DFT results

Sn2CdMgP2As2 [No. 1], ε_[100] = +3%, uniaxial; HSEsol (remark: without LO-TO splitting); highest optical phonon frequency at Γ 356 1/cm
NbSn3S8 [P-3m1], at 1 GPa; HSE06+D3(BJ) (remark: without LO-TO splitting); highest optical phonon frequency at Γ 361 1/cm
PbHgCu2S4 [No. 121]; r2SCAN (remark: without LO-TO splitting); highest optical phonon frequency at Γ 296 1/cm
Cd4ZnSSe4 [No. 44], strained +1.5% in shear between [100] and [010]; Stillinger-Weber (force field) (remark: without LO-TO splitting); highest optical phonon frequency at Γ 411 1/cm
CaOBr [No. 12]; PET-MAD-S 1.6 (machine-learned potential) (remark: without LO-TO splitting); highest optical phonon frequency at Γ 829 1/cm
Ti3NbSb2P2 [No. 156], ε_[0001] = -1.5%, uniaxial; PBEsol (remark: without LO-TO splitting); highest optical phonon frequency at Γ 431 1/cm
Ge3HfO8 [C2/m]; PET-OMAD-S (machine-learned potential) (remark: without LO-TO splitting); highest optical phonon frequency at Γ 797 1/cm
Ag2Bi2S3Se [C2]; r2SCAN (remark: without LO-TO splitting); highest optical phonon frequency at Γ 269 1/cm